Compound & Symmetry & Case & Method & Remark & Result \\
\hline
tetragonal Cu₃Cl₂Br & I4/mmm & - & GGA-PBE & - & lowest zone-center optical phonon frequency (negative if imaginary) -54.82 cm^-1 \\
hexagonal HfN & P6₃/mmc & - & GGA-PBE & - & lowest zone-center optical phonon frequency (negative if imaginary) 122.1 cm^-1 \\
GeSe & - & sheet, -1.5% biaxial strain in its plane & RPBE & doubtful: it relaxed to a cell whose proportions differ from the given one's by over 8% & lowest zone-center optical phonon frequency (negative if imaginary) 65.43 cm^-1 \\
cubic Sn₂Sr & P4₃32 & - & PET-MAD-S 1.6 (machine-learned potential) & - & lowest zone-center optical phonon frequency (negative if imaginary) -37.51 cm^-1 \\
trigonal WV₂TaCN₃ & P3m1 & - & PET-OMAD-S (machine-learned potential) & - & lowest zone-center optical phonon frequency (negative if imaginary) 92.57 cm^-1 \\
trigonal ordered In₀.₁₂₅Ga₀.₈₇₅Se & P3m1 & - & PET-OMAD-S+D3(BJ) (machine-learned potential) & - & lowest zone-center optical phonon frequency (negative if imaginary) 16.08 cm^-1 \\
hexagonal CaS & P6₃/mmc & - & revPBE+D3(BJ) & - & lowest zone-center optical phonon frequency (negative if imaginary) 118.1 cm^-1; mean high-frequency relative permittivity 3.977; direction-averaged n(0) 1.994; ne − no 0.156 \\
CuPt-ordered In₀.₅Ga₀.₅Sb & - & - & CHGNet 0.3.0 (machine-learned potential) & - & lowest zone-center optical phonon frequency (negative if imaginary) 25.36 cm^-1 \\
hexagonal SnAl & P-6m2 & -1.5% uniaxial strain parallel to [0001] & GGA-PBE & - & lowest zone-center optical phonon frequency (negative if imaginary) 117.6 cm^-1 \\
cubic Mo₂TaTi & Fm-3m & - & EAM (force field) & - & lowest zone-center optical phonon frequency (negative if imaginary) 151.0 cm^-1 \\
tetragonal Pd₃Co₃Fe₂ & P4mm & - & EAM (force field) & - & lowest zone-center optical phonon frequency (negative if imaginary) 116.4 cm^-1 \\
monoclinic PtHfS₂Se₂ & P2/m & - & MACE-MPA-0+D3(BJ) (machine-learned potential) & - & lowest zone-center optical phonon frequency (negative if imaginary) -38.74 cm^-1 \\
orthorhombic Ni₂PdFe & Pmm2 & - & PET-OMat-S (machine-learned potential) & - & lowest zone-center optical phonon frequency (negative if imaginary) 118.4 cm^-1 \\
trigonal ordered In₀.₅Ga₀.₅As₀.₅Sb₀.₅ & P3m1 & sheared by +3% between the [0001] and [1-100] axes & GGA-PBEsol & - & lowest zone-center optical phonon frequency (negative if imaginary) 37.47 cm^-1 \\
wurtzite CdSe & P6₃mc & +1.6% biaxial strain in (11-20), no Poisson relaxation & PBE+D3(BJ) & - & lowest zone-center optical phonon frequency (negative if imaginary) 29.99 cm^-1 \\
tetragonal Sn₂CGe & P-4m2 & - & SevenNet-l3i5 (machine-learned potential) & - & lowest zone-center optical phonon frequency (negative if imaginary) 72.96 cm^-1 \\
K2AgBr3 & P-3m1 & on the lattice of K2AgCl3 & GGA-PBEsol & - & lowest zone-center optical phonon frequency (negative if imaginary) 67.79 cm^-1; mean high-frequency relative permittivity 3.662; direction-averaged n(0) 1.913; ne − no -0.106 \\
tetragonal LiKSe & P4/nmm & +1.6% uniaxial strain parallel to [100] & r²SCAN+D3(BJ) & - & lowest zone-center optical phonon frequency (negative if imaginary) 93.32 cm^-1; mean high-frequency relative permittivity 3.721; direction-averaged n(0) 1.929 \\
cubic Na₃OCl & Pm-3m & +2% biaxial strain in (001), no Poisson relaxation & r²SCAN & - & lowest zone-center optical phonon frequency (negative if imaginary) 60.43 cm^-1; mean high-frequency relative permittivity 2.650; direction-averaged n(0) 1.628; ne − no -0.005 \\
L12 Ag₃Au & Pm-3m & - & EAM (force field) & - & lowest zone-center optical phonon frequency (negative if imaginary) 98.65 cm^-1 \\
hexagonal Ba₂CsAsBr₂ & P-6m2 & - & r²SCAN & - & lowest zone-center optical phonon frequency (negative if imaginary) 32.78 cm^-1; mean high-frequency relative permittivity 4.373 \\
tetragonal ordered PbS₀.₅Se₀.₅ & P4/nmm & - & r²SCAN+rVV10 & - & lowest zone-center optical phonon frequency (negative if imaginary) 13.80 cm^-1 \\
RbLaS2 & R-3m & +1.6% uniaxial strain along [0001] & GGA-PBEsol & - & lowest zone-center optical phonon frequency (negative if imaginary) 65.74 cm^-1; mean high-frequency relative permittivity 4.800; direction-averaged n(0) 2.191; ne − no -0.267 \\
cubic perovskite AlLaO₃ & - & -1.5% uniaxial strain parallel to [111] & PET-OMAD-S (machine-learned potential) & - & lowest zone-center optical phonon frequency (negative if imaginary) 92.99 cm^-1 \\